Computed values

According to r2SCAN+rVV10, an In cluster of 6 atoms on the Si(111) surface, each top Si site bearing a single CH<sub>3</sub> (minimum-energy configuration found, non-reacted with the surface) (remark: this method missed its lab check) has a binding energy per atom against isolated adatoms (positive if bound) of 1.42 eV, an energy to detach one atom as an isolated adatom of 2.25 eV, a binding energy per atom against free atoms (positive if bound) of 1.70 eV, an energy to split into adsorbed clusters of 4 and 2 atoms of 2.60 eV and an energy to split into adsorbed clusters of 3 and 3 atoms of 3.10 eV.
According to rev-vdW-DF2, a 3-atom iron cluster supported on monolayer HfS<sub>2</sub> in the 1T phase (minimum-energy configuration found, non-reacted with the surface) (remark: the same calculation in r2SCAN+rVV10 missed its lab check; a much lower form may have been missed; the heaped form may be barely stable, or a saddle) has a binding energy per atom against isolated adatoms (positive if bound) of -0.28 eV, an energy per atom relative to the bulk metal of 1.43 eV and a binding energy per atom against free atoms (positive if bound) of 3.60 eV.